r2SCAN+rVV10 gives monoclinic CsAcSnS4 [P2_1/m, no. 11] a shortest Sn–S distance of 2.36 angstrom, a shortest Ac–S distance of 3.03 angstrom and a shortest Cs–S distance of 3.47 angstrom.